| Formula | Symmetry | Theory | Formation energy [eV per atom] |
|---|---|---|---|
| C22H18CdN8O8 | P-1 | r2SCAN+rVV10 | -0.17 |
| C8H7N3O3 | Cc | r2SCAN+rVV10 | -0.09 |
| ScCuAu2 | Pmmn | DFT-r2SCAN | -0.56 |
| K3VCl6 | P21/c | r2SCAN+U+rVV10 | -1.97 |
| BiMn2InO6 | R3 | r2SCAN+U | -1.78 |
| Ba3PbBr8 | I4/mmm | r2SCAN+rVV10 | -2.15 |
| VMoRhPt | Pmmm | DFT-r2SCAN | -0.40 |
| MnSO3·3H2O | P21/c | r2SCAN+U+rVV10 | -1.31 |
| FeRu2Al3 | P4/mmm | DFT-r2SCAN | -0.58 |
| Rb3RhF6 | C2/m | DFT-r2SCAN | -2.60 |
| CsSmSe2 | R-3m | r2SCAN+rVV10 | -2.04 |
| BaAu2BiSb | P4/nmm | r2SCAN+rVV10 | -0.64 |
| CoPd5 | P-62m | DFT-r2SCAN | 0.02 |
| Y2VGa6 | P-3m1 | DFT-r2SCAN | -0.52 |
| SrAgBi | Pnma | r2SCAN+rVV10 | -0.71 |
| MgTi3Pd12 | P4/mmm | DFT-r2SCAN | -0.63 |